First-principles data

crystal, symmetry, case, method, remark, volume [Å³/atom]
AgNCO, "Cmcm, orthorhombic", -, SCAN+rVV10, doubtful: it relaxed to a cell whose proportions differ from the given one's by over 8%, 14.2
Na₄BaBi₂, "R3̄m, rhombohedral", -, PET-MAD-S 1.6 (machine-learned potential), -, 33.2
HfInZn, "P4/nmm, tetragonal", -, vdW-DF-cx, -, 20.2
Mg₄ZnCd₃Al₄, "P4̄3m, cubic", -, MS-PBEl, -, 21.9
CuAl₄GaO₈, "R3m, rhombohedral", -, r2SCAN, -, 9.4
In₅As₄Sb, "R3m, rhombohedral", at 0.5 GPa, r²SCAN0, -, 28.9
BaCaF₄, "I4₁/amd, tetragonal", -, r2SCAN, -, 16.5
TlAlPAs, "R3m, rhombohedral", -, LDA, -, 24.2
Sr₂Fe₂OSe₂F₂, "I4/mmm, tetragonal", at 12 GPa, r2SCAN, -, 15.2
YAuS₂, "R3̄m, rhombohedral", -, HSE06, -, 26.8
Mg₂IrCu₃, "R3̄m, rhombohedral", -, r2SCAN, -, 14.5
Ta2Se5, C2/c, -, SevenNet-l3i5+D3(BJ) (machine-learned potential), -, 22.9